| Formula | Space group | Method | Remark | ω_max(Γ) [1/cm] |
|---|---|---|---|---|
| Pd6Sb2P | P-62m | PBEsol | without LO-TO splitting | 297 |
| CaMg5La2 | I4/mmm | PBEsol | without LO-TO splitting | 223 |
| tetragonal Ag2GeMgO4 | I-4 | MACE-MPA-0 (machine-learned potential) | without LO-TO splitting | 696 |
| rhombohedral Cs5AuAs2 (cesium gold arsenide) | R-3m | PBEsol | without LO-TO splitting | 194 |
| hexagonal intermetallic MgScNi | P-62m | MACE-MPA-0 (machine-learned potential) | without LO-TO splitting | 292 |
| Fe3As | Pm-3m | r²SCAN+rVV10 | doubtful; without LO-TO splitting | 284 |
| hexagonal intermetallic Ti4Co3 | P6_3/m | MEAM (force field) | without LO-TO splitting | 326 |
| tetragonal intermetallic Y3Pd2 | P4/mbm | SevenNet-l3i5 (machine-learned potential) | without LO-TO splitting | 138 |
| monoclinic As4Ca5P4 | C2/m | LDA | without LO-TO splitting | 465 |
| tetragonal intermetallic TaAl6 | I4/mmm | MACE-MPA-0 (machine-learned potential) | without LO-TO splitting | 267 |
| hexagonal intermetallic Ti2ZnAl3 | P6_3/mmc | PET-OMAD-S (machine-learned potential) | without LO-TO splitting | 529 |
| SrPd4Bi2 | P42/mnm | PBEsol | without LO-TO splitting | 176 |